When BaRuInGa2 [P4/mmm] is calculated with DFT-r2SCAN, the mean Bader atomic volume of barium is 28.2 Å3, the mean Bader atomic volume of ruthenium is 22.4 Å3, the mean Bader atomic volume of indium is 26.1 Å3 and the mean Bader atomic volume of gallium is 22.4 Å3.
When perovskite SrHfS3 is calculated with DFT-r2SCAN, the mean Bader atomic volume of strontium is 18.5 Å3, the mean Bader atomic volume of hafnium is 12.3 Å3 and the mean Bader atomic volume of sulfur is 27.8 Å3.
We ran r2SCAN+U on Cu1 O4 Ru1 Zn1 [Imma] and found that its mean Bader atomic volume of copper is 9.3 Å3, its mean Bader atomic volume of zinc is 10.8 Å3, its mean Bader atomic volume of ruthenium is 10.4 Å3 and its mean Bader atomic volume of oxygen is 11.5 Å3.
When CaLaCuGe [F-43m] is calculated with DFT-r2SCAN, the mean Bader atomic volume of calcium is 14.4 Å3, the mean Bader atomic volume of lanthanum is 23.9 Å3, the mean Bader atomic volume of copper is 25.3 Å3 and the mean Bader atomic volume of germanium is 33.3 Å3.
We ran DFT-r2SCAN on Ge2 O8 Th1 Zr1 [I-4m2] and found that its mean Bader atomic volume of thorium is 16.2 Å3, its mean Bader atomic volume of zirconium is 10.2 Å3, its mean Bader atomic volume of germanium is 8.1 Å3 and its mean Bader atomic volume of oxygen is 14.3 Å3.
When RbK2NpCl6 [P21/c] is calculated with r2SCAN+U, the mean Bader atomic volume of rubidium is 28.3 Å3, the mean Bader atomic volume of potassium is 22.9 Å3, the mean Bader atomic volume of neptunium is 21.1 Å3 and the mean Bader atomic volume of chlorine is 38.2 Å3.
We ran DFT-r2SCAN on LaY5Al4 [P4/mmm] and found that its mean Bader atomic volume of lanthanum is 39.1 Å3, its mean Bader atomic volume of yttrium is 19.8 Å3 and its mean Bader atomic volume of aluminum is 30.3 Å3.
We ran DFT-r2SCAN on Nb1 Ta1 Ti1 [Fmm2] and found that its mean Bader atomic volume of titanium is 13.4 Å3, its mean Bader atomic volume of tantalum is 20.4 Å3 and its mean Bader atomic volume of niobium is 19.5 Å3.
We ran DFT-r2SCAN on SrCu5Ge2 [Immm] and found that its mean Bader atomic volume of strontium is 17.7 Å3, its mean Bader atomic volume of copper is 14.8 Å3 and its mean Bader atomic volume of germanium is 18.8 Å3.
We ran DFT-r2SCAN on YbPtGa [Pnma] and found that its mean Bader atomic volume of ytterbium is 15.4 Å3, its mean Bader atomic volume of platinum is 26.4 Å3 and its mean Bader atomic volume of gallium is 15.8 Å3.
When Pd1 Sc3 Te2 Zr3 [P-62m] is calculated with DFT-r2SCAN, the mean Bader atomic volume of scandium is 13.6 Å3, the mean Bader atomic volume of zirconium is 20.7 Å3, the mean Bader atomic volume of palladium is 28.8 Å3 and the mean Bader atomic volume of tellurium is 34.2 Å3.
We ran r2SCAN+rVV10 on Ag2HgGeTeS3 [Cm] and found that its mean Bader atomic volume of silver is 21.5 Å3, its mean Bader atomic volume of mercury is 25.8 Å3, its mean Bader atomic volume of germanium is 14.8 Å3, its mean Bader atomic volume of tellurium is 35.3 Å3 and its mean Bader atomic volume of sulfur is 25.4 Å3.